Computed values

Compound & Symmetry & Method & Remark & Energy difference ΔE vs. the rutile-type polymorph [meV/atom] \\
\hline
SnO$_2$ & No. 154 & PBEsol & doubtful: it includes the strain energy of another functional's geometry & 393.6 \\
MoO$_2$ & No. 87 & PET-OMat-S (machine-learned potential) & - & 99.61 \\
fluorite IrO2 & Fm-3m & WC & doubtful: it includes the strain energy of another functional's geometry & 406.8 \\
RuO2 & Fm-3m & GFN1-xTB (tight binding) & - & 352.0 \\
fluorite-type CrO$_2$ & No. 225 & PW91 & doubtful: it includes the strain energy of another functional's geometry & 263.4 \\